According to DFT (r2SCAN), orthorhombic InNa3Rb2O4 (Pnnm, No. 58) has a m_h* (∥ b) of 3.5 mₑ, a m*_h,∥c of 5.4 mₑ and an a-axis hole mass m_h,a of 38 mₑ. At the r2SCAN+rVV10 level, trigonal ordered Rb0.5K0.5SnBi (P3m1, No. 156) shows an effective hole mass parallel to the ab plane of 0.36 mₑ and a m*_h,∥c of 0.11 mₑ. At the r2SCAN+rVV10 level, CsGaAl2Cl8 (R-3) shows an effective hole mass parallel to the ab plane of 5.2 mₑ and a m*_h,∥c of 44 mₑ. According to DFT (r2SCAN), monoclinic ordered Ba0.5Sr0.5CeO3 (P2_1/m, No. 11) has a [101] hole mass of 1.6 mₑ, a m_h* (∥ b) of 3.7 mₑ and a [10−1] hole mass of 3.7 mₑ.